Compound	Symmetry	Theory	Bulk modulus [GPa]
GaZn₂V	P4/mmm	HSE06	128
Ag₈ScZr	P4/m	GGA-PBEsol	121
Ca2PtInN	P4/mmm	HSE06	76
Be2Hg2Se3S	Pm	GGA-PBEsol	65
ordered BaSi₀.₅Ge₀.₅O₃	P2₁	GGA-PBEsol	58
AlGaIn₄P₆	P3m1	PET-OMAD-S+D3(BJ) (machine-learned potential)	74
AgCu₇P₄	P4̄3m	PET-MAD-S 1.6 (machine-learned potential)	117
ZnSr₂Te₂F₂	P4̄m2	LDA	56
ZrNbSiC	P63mc	MACE-MPA-0 (machine-learned potential)	161
GaIrCa₂N	P4/mmm	PET-OMat-S (machine-learned potential)	78
AlKSe₂O₈	C2/m	GGA-PBEsol	36
ordered Cs₀.₅Rb₁.₅Se	P4̄m2	WC	15